HSE06 gives Cs$_2$AgCuF$_8$ (space group Immm) a calculated least direct gap of 3.82 eV.

r2SCAN gives Cu3Au-type Pd$_3$Sn a density of 11.35 g/cm³, an energy above competing phases of -41 meV/atom, a cohesive energy of 4.39 eV/atom and a states at Fermi level of 0.21 per eV per atom.

r²SCAN+rVV10 gives Co$_5$O$_8$ (space group F$\bar{4}$3m) a volume of 9.6 Å³/atom.

a test of r²SCAN+U's magnetic order (no splitting calculated) predicts that K4MgCr2F11 (space group Pmma) has a mean altermagnetic splitting in HSE06 of 0.000 eV.

r²SCAN+rVV10 predicts that CsMn$_2$AsPo (space group P4/mmm) has a net moment of 0.00 μB/atom.

r²SCAN+rVV10 gives LaTiO$_2$N (space group I4/mcm) a calculated least direct gap of 1.21 eV.

r²SCAN+U gives Na$_2$Li$_2$Cr$_3$F$_{12}$ (space group P4$_2$/n) (remark: the magnetic order is undecided) a net moment of 0.53 μB/atom.

r²SCAN+U gives Co$_2$TeO$_6$ (space group P312) a largest atomic moment of 2.62 μB, a magnetisation of 0.50 T and a lead of parallel spins over the best other order of 8 meV per magnetic atom.

HSE06 gives LiBi$_2$SbO$_6$ (space group C2/c) a volume of 13.2 Å³/atom.

r2SCAN gives CaCuO2 (space group P4/mmm) an energy of formation of -2.00 eV/atom.

r2SCAN gives La$_2$CoO$_3$F$_3$ (space group C2/c) a volume of 12.8 Å³/atom.

r2SCAN predicts that Ni2RhAl3 (space group P-3m1) has a density of 6.76 g/cm³, an energy above competing phases of 44 meV/atom, a cohesive energy of 5.05 eV/atom and a states at Fermi level of 0.53 per eV per atom.